Calculated properties

transition-state theory on rev-vdW-DF2//r2SCAN+rVV10 (no better than guessing on published processes) run on amorphous WO3 with 4.1 OH per nm² (a model of tungsten's native oxide) versus methylated amorphous SiO2 (a model of SiOCH), with 2.8 Si-CH3 and 1.4 OH per nm², initial uptake of bis(ethylcyclopentadienyl)ruthenium after the inhibitor trimethoxy(propyl)silane (100 Pa; a full layer wherever it stays), at 10 Pa precursor (remark: this method missed its lab check on sticking probabilities; first steps on ideal surfaces, not a film's selectivity; one patch of a glass that a learned potential made; the limits are for a further step that takes 1 s or no time; the slab may have a lower form; this approach missed its lab check on selectivity; uptake on SiOCH may be too high; uptake on oxidised W is rough) finished: lower bound on log10 of the oxidized W:SiOCH uptake-rate ratio at 150 °C = -17.2, log10 of the oxidized-W/SiOCH uptake rate ratio, upper limit, at 150 °C = -14.2